DFT results

reaction Rh(MeCp)* + O* → Rh* + cyclo[C(CH3)(O)CHCHCHCH]* on Rh(211) by RPBE//rev-vdW-DF2 (remark: the saddle is only one stage's, and another may be higher; a much lower path may exist; DFT didn't follow the whole path) → barrier height from the separately adsorbed reactants 2.25 eV
clean Pt(111), bis(ethylbenzene)molybdenum adsorbed, simulation cell cross-section 1.07 nm² by r2SCAN+rVV10 (remark: crowded by its periodic images; the adsorbed molecule has a nearly broken bond) → shift in the slab cell's dipole moment caused by adsorption (positive end towards vacuum counted as positive) 1.31 e Å, Δφ on adsorption -2.22 eV, ZPE correction to the adsorption energy -0.10 eV, ΔS$_{ads}$^harm at 250 °C, 1 bar -247 J/(mol K)